formula; system; method; remark; result
aqueous cleavage of the Si-O bond of Si(OSiH3)2(SiH3)-OSiH3 (a cluster model of silicon's native oxide) by HF; with 3 extra explicit water molecules and 1 M etchant, via an associative route; LC-ωPBE-D3(BJ)/SMD//B3LYP-D4; this method missed its lab check; "Gibbs energy of the reactant complex relative to the separated reactants (25 °C) 35.1 kJ/mol; Gibbs energy of the first transition state relative to the separated reactants (Si-F forms and 2 H transfers, 25 °C) 60.6 kJ/mol; Gibbs energy of the intermediate relative to the separated reactants (adduct, 25 °C) 55.5 kJ/mol; Gibbs energy of the second transition state relative to the separated reactants (Si-O breaks and H transfer, 25 °C) 56.2 kJ/mol; Gibbs energy of the product complex relative to the separated reactants (25 °C) 33.3 kJ/mol"
Ga–O scission in Ga2O3 by NH2OH(aq) (attacking atom: O, cluster model: Ga(OH)2(H2O)-OGa(OH)2(H2O)); 3 added explicit waters, c(etchant) = 1 mol/L, via initial addition of the new group to the metal; ωB97M-V/C-PCM//B3LYP-D4; "this method missed its lab check; includes the metal's uptake of water; the metal may hold too few waters; forms with a further bridge, which can be much lower, were left out"; "Gibbs energy of the reactant complex relative to the separated reactants (25 °C) -28.9 kJ/mol; Gibbs energy of the first transition state relative to the separated reactants (Ga-O forms and H transfer, 25 °C) 13.0 kJ/mol; Gibbs energy of the first intermediate relative to the separated reactants (with the bond whole and a new group other than water on the metal, 25 °C) 2.0 kJ/mol; Gibbs energy of the second transition state relative to the separated reactants (2 H transfers, 25 °C) 15.1 kJ/mol; Gibbs energy of the second intermediate relative to the separated reactants (with the bond whole and a new group other than water on the metal, 25 °C) -23.7 kJ/mol; Gibbs energy of the third transition state relative to the separated reactants (Ga-O breaks, 25 °C) 3.3 kJ/mol"
aqueous oxidation of the Si-B bond of Si(OH)3-BH3⁻ (a cluster model of boron-doped silicon) by peracetic acid; oxidation in a single elementary step, 1 molar etchant, 3 more waters included explicitly; LC-ωPBE-D3(BJ)/SMD//B3LYP-D4; this method missed its lab check; "Gibbs energy of the reactant complex relative to the separated reactants (25 °C) 18.5 kJ/mol; Gibbs energy of the transition state relative to the separated reactants (Si-O forms, B-O forms, Si-B breaks and O-O breaks, 25 °C) 130.2 kJ/mol; Gibbs energy of the product complex relative to the separated reactants (25 °C) -485.4 kJ/mol"
the aqueous oxidation of the Si-H bond of SiF3-H by HO2⁻; 3 further explicit waters, etchant at 1 mol/L, multistep oxidation; ωB97M-V/C-PCM//B3LYP-D4; this method missed its lab check; "Gibbs energy of the reactant complex relative to the separated reactants (25 °C) 21.4 kJ/mol; Gibbs energy of the intermediate relative to the separated reactants (adduct, 25 °C) -70.0 kJ/mol; Gibbs energy of the product complex relative to the separated reactants (25 °C) -524.5 kJ/mol"
breaking of the In-O bond by aqueous F⁻ in indium silicate modeled as the cluster In(OH)2(H2O)-OSi(OH)3; 3 added explicit waters, c(etchant) = 1 mol/L, via initial addition of the new group to the metal; LC-ωPBE-D3(BJ)/SMD//B3LYP-D4; "this method missed its lab check; includes the metal's uptake of water; the metal may hold too few waters; forms with a further bridge, which can be much lower, were left out"; "Gibbs energy of the reactant complex relative to the separated reactants (25 °C) -5.2 kJ/mol; Gibbs energy of the first transition state relative to the separated reactants (In-F forms, 25 °C) 11.4 kJ/mol; Gibbs energy of the first intermediate relative to the separated reactants (with the bond whole and a new group other than water on the metal, 25 °C) -21.8 kJ/mol; Gibbs energy of the second transition state relative to the separated reactants (2 H transfers, 25 °C) 9.4 kJ/mol; Gibbs energy of the second intermediate relative to the separated reactants (with the bond whole and a new group other than water on the metal, 25 °C) -6.1 kJ/mol; Gibbs energy of the third transition state relative to the separated reactants (In-O breaks, 25 °C) 7.9 kJ/mol"
hydrolysis of the In–Sb bond in the InSb cluster model In(OH)2(H2O)-SbH2 by H2O in aqueous solution; hydrolytic cleavage in neat water with 3 additional explicit waters; r2SCAN-D4/SMD//B3LYP-D4; "this method missed its lab check; includes the metal's uptake of water; the metal may hold too few waters"; "Gibbs energy of the reactant complex relative to the separated reactants (25 °C) -16.0 kJ/mol; Gibbs energy of the first transition state relative to the separated reactants (2 H transfers, 25 °C) 107.3 kJ/mol; Gibbs energy of the intermediate relative to the separated reactants (with the bond whole and no new group other than water on the metal, 25 °C) 56.4 kJ/mol; Gibbs energy of the product complex relative to the separated reactants (25 °C) 60.2 kJ/mol"
the aqueous cleavage of the Ge-O bond of GeCl2(OH)-OGeH3 (a cluster model of GeO2) by HF with H3O⁺; 3 further explicit waters, etchant at 1 mol/L, its parts already together, associative path; PBE0-D3(BJ)/SMD//B3LYP-D4; this method missed its lab check; "Gibbs energy of the reactant complex relative to the separated reactants (25 °C) 24.4 kJ/mol; Gibbs energy of the first transition state relative to the separated reactants (Ge-F forms and H transfer, 25 °C) 45.2 kJ/mol; Gibbs energy of the first intermediate relative to the separated reactants (adduct, 25 °C) 31.7 kJ/mol; Gibbs energy of the second intermediate relative to the separated reactants (adduct, 25 °C) 21.3 kJ/mol; Gibbs energy of the product complex relative to the separated reactants (25 °C) 25.9 kJ/mol"
attack of OH⁻(aq) that breaks the Y–O bond of Y(OH)2(H2O)-OSi(OH)3 (a cluster representing yttrium silicate); microsolvated by 3 additional H2O, c(etchant) = 1 mol/L, bond hydrolysis; LC-ωPBE-D3(BJ)/SMD//B3LYP-D4; "this method missed its lab check; includes the metal's uptake of water; the metal may hold too few waters; forms with a further bridge, which can be much lower, were left out"; "Gibbs energy of the reactant complex relative to the separated reactants (25 °C) -49.4 kJ/mol; Gibbs energy of the transition state relative to the separated reactants (Y-O breaks, 25 °C) -16.4 kJ/mol; Gibbs energy of the product complex relative to the separated reactants (25 °C) -19.2 kJ/mol"
In-P scission by HOAc (aqueous, InP modeled as the cluster In(OH)2(H2O)-PH2); 3 added explicit waters, c(etchant) = 1 mol/L, via initial addition of the new group to the metal; r2SCAN-D4/SMD//B3LYP-D4; "this method missed its lab check; includes the metal's uptake of water; the metal may hold too few waters"; "Gibbs energy of the reactant complex relative to the separated reactants (25 °C) -24.2 kJ/mol; Gibbs energy of the first transition state relative to the separated reactants (2 In-O bonds form, 25 °C) 26.1 kJ/mol; Gibbs energy of the first intermediate relative to the separated reactants (with the bond whole and a new group other than water on the metal, 25 °C) -53.3 kJ/mol; Gibbs energy of the second transition state relative to the separated reactants (3 H transfers, 25 °C) 32.2 kJ/mol; Gibbs energy of the second intermediate relative to the separated reactants (with the bond whole and a new group other than water on the metal, 25 °C) -16.1 kJ/mol; Gibbs energy of the third transition state relative to the separated reactants (In-O breaks, 25 °C) -2.4 kJ/mol"
aqueous oxidation of the Si-Si bond of Si(SiH3)(PH2)(OH)-SiH3 (a cluster model of silicon with phosphorus) by H2O2; 3 extra explicit H2O, [etchant] = 1 M, multistep oxidation pathway; ωB97M-V/SMD//B3LYP-D4; this method missed its lab check; "Gibbs energy of the reactant complex relative to the separated reactants (25 °C) 26.9 kJ/mol; Gibbs energy of the first transition state relative to the separated reactants (Si-O forms and 2 H transfers, 25 °C) 110.3 kJ/mol; Gibbs energy of the intermediate relative to the separated reactants (adduct, 25 °C) 78.4 kJ/mol; Gibbs energy of the second transition state relative to the separated reactants (Si-O forms, Si-Si breaks, O-O breaks and 2 H transfers, 25 °C) 91.8 kJ/mol; Gibbs energy of the product complex relative to the separated reactants (25 °C) -509.4 kJ/mol"
the aqueous cleavage of the Si-O bond of Si(OH)3-OSn(OH)3 (a cluster model of a silicate of Sn) by F⁻; 3 further explicit waters, etchant at 1 mol/L, associative path; r2SCAN-D4/SMD//B3LYP-D4; "this method missed its lab check; includes the metal's uptake of water; the metal may hold too few waters; forms with a further bridge, which can be much lower, were left out"; "Gibbs energy of the reactant complex relative to the separated reactants (25 °C) -68.3 kJ/mol; Gibbs energy of the first transition state relative to the separated reactants (Si-F forms, 25 °C) -15.5 kJ/mol; Gibbs energy of the first intermediate relative to the separated reactants (adduct, 25 °C) -18.9 kJ/mol; Gibbs energy of the second transition state relative to the separated reactants (2 H transfers, 25 °C) -15.8 kJ/mol; Gibbs energy of the second intermediate relative to the separated reactants (adduct, 25 °C) -40.5 kJ/mol; Gibbs energy of the third transition state relative to the separated reactants (Si-O breaks, 25 °C) -30.8 kJ/mol"
cleavage of the Si–N bond of the silicon nitride cluster model Si(NH2)3-NH2 by HF in aqueous solution; with 3 extra explicit water molecules and 1 M etchant, via an associative route; PBE0-D3(BJ)/SMD//B3LYP-D4; this method missed its lab check; "Gibbs energy of the reactant complex relative to the separated reactants (25 °C) -10.2 kJ/mol; Gibbs energy of the first transition state relative to the separated reactants (Si-F forms, 25 °C) 9.3 kJ/mol; Gibbs energy of the intermediate relative to the separated reactants (adduct, 25 °C) -52.0 kJ/mol; Gibbs energy of the second transition state relative to the separated reactants (Si-N breaks, 25 °C) -31.0 kJ/mol; Gibbs energy of the product complex relative to the separated reactants (25 °C) -95.0 kJ/mol"
splitting of the Ge-H bond of the SiGe model compound GeH2(SiH3)-H by the F⁻ anion in water; 3 extra explicit H2O, [etchant] = 1 M, direct route, no adduct; PBE0-D3(BJ)/SMD//B3LYP-D4; this method missed its lab check; "Gibbs energy of the reactant complex relative to the separated reactants (25 °C) 33.6 kJ/mol; Gibbs energy of the transition state relative to the separated reactants (Ge-F forms, Ge-H breaks and H transfer, 25 °C) 175.9 kJ/mol; Gibbs energy of the product complex relative to the separated reactants (25 °C) 61.5 kJ/mol"
the aqueous cleavage of the Si-H bond of Si(OSiH3)3-H (a cluster model of silicon's native oxide) by water (helped by F⁻); 3 further explicit waters, etchant at 1 mol/L, associative path; LC-ωPBE-D3(BJ)/SMD//B3LYP-D4; this method missed its lab check; "Gibbs energy of the reactant complex relative to the separated reactants (25 °C) 43.4 kJ/mol; Gibbs energy of the first transition state relative to the separated reactants (Si-O forms and H transfer, 25 °C) 66.0 kJ/mol; Gibbs energy of the intermediate relative to the separated reactants (adduct, 25 °C) 65.5 kJ/mol; Gibbs energy of the second transition state relative to the separated reactants (Si-H breaks and H transfer, 25 °C) 98.7 kJ/mol; Gibbs energy of the product complex relative to the separated reactants (25 °C) -61.0 kJ/mol"
GeH(SiH3)(OH)-SiH3 + HO2⁻ reaction in aqueous solution (Ge–Si bond oxidation, SiGe cluster model); 3 extra explicit H2O, [etchant] = 1 M, multistep oxidation pathway; LC-ωPBE-D3(BJ)/SMD//B3LYP-D4; this method missed its lab check; "Gibbs energy of the reactant complex relative to the separated reactants (25 °C) 21.7 kJ/mol; Gibbs energy of the intermediate relative to the separated reactants (with the bond whole, 25 °C) 12.3 kJ/mol; Gibbs energy of the second transition state relative to the separated reactants (Ge-O forms, Ge-Si breaks and O-O breaks, 25 °C) 67.5 kJ/mol; Gibbs energy of the product complex relative to the separated reactants (25 °C) -443.0 kJ/mol"
aqueous-phase hydrolysis of the Si-N linkage by H3O⁺ in the Si(NH2)3-N(CH3)SiH3 cluster representing SiCN; with 3 extra explicit water molecules and 1 M etchant, via an associative route; ωB97M-V/SMD//B3LYP-D4; this method missed its lab check; "Gibbs energy of the reactant complex relative to the separated reactants (25 °C) -25.7 kJ/mol; Gibbs energy of the first transition state relative to the separated reactants (Si-O forms, 25 °C) -7.6 kJ/mol; Gibbs energy of the first intermediate relative to the separated reactants (adduct, 25 °C) -22.1 kJ/mol; Gibbs energy of the second transition state relative to the separated reactants (H transfer, 25 °C) 4.1 kJ/mol; Gibbs energy of the second intermediate relative to the separated reactants (adduct, 25 °C) -3.7 kJ/mol; Gibbs energy of the third transition state relative to the separated reactants (2 H transfers, 25 °C) 3.9 kJ/mol"